compound; space group; system; theory; remark; result
NbGe2Sb; R3m; constrained to the VGe2Sb lattice; GGA-PBEsol; -; "DOS near EF (about ±0.2 eV) 0.490 states/eV per atom; mean Fermi velocity ⟨vF⟩ 3.857 10⁵ m/s"
PbVCSn; P3m1; 12 GPa; TPSS; -; DOS near EF (about ±0.2 eV) 0.707 states/eV per atom
TiTaC2; P4/mmm; [100] axis strained by +2.4%, remaining dimensions unchanged; GGA-PBE; -; "DOS near EF (about ±0.2 eV) 0.308 states/eV per atom; mean Fermi velocity ⟨vF⟩ 6.826 10⁵ m/s; strain energy Es 10.30 meV atom⁻¹; uniaxial tensile stress (negative in compression) 12.55 GPa"
NiBaS2; P4/nmm; uniaxial [110] strain of +2%; MS2; doubtful; DOS near EF (about ±0.2 eV) 0.337 states/eV per atom
TiPt2CoSi4; Pm; -; GGA-PBEsol; -; DOS near EF (about ±0.2 eV) 0.396 states/eV per atom
Pt3S2Se4; Cm; -; LDA; doubtful; DOS near EF (about ±0.2 eV) 0.195 states/eV per atom
fcc Cu; -; (001) biaxial strain, ε∥ = +2%, ε⊥ = 0; GGA-PBEsol; -; "DOS near EF (about ±0.2 eV) 0.305 states/eV per atom; mean Fermi velocity ⟨vF⟩ 10.75 10⁵ m/s"
HgIn; R-3m; -; PBE+D4; -; "DOS near EF (about ±0.2 eV) 0.440 states/eV per atom; mean Fermi velocity ⟨vF⟩ 11.95 10⁵ m/s"